Computed values

compound  space group  system  method  remark  volume [Å³/atom]
LaScPt2Zn intermetallic  I-4m2, No. 119  (001) biaxial strain, ε = -1.5%  HSE  -  20.6
Pb3SnS4 (lead tin sulfide)  Amm2, No. 38  -  GGA-PBEsol  -  24.6
MnAg8  I4/mmm  -  SevenNet-l3i5 (machine-learned potential)  not the ground state  17.8
YAgAs (yttrium silver arsenide)  P6_3/mmc, No. 194  -  PET-OMAD-S (machine-learned potential)  -  20.5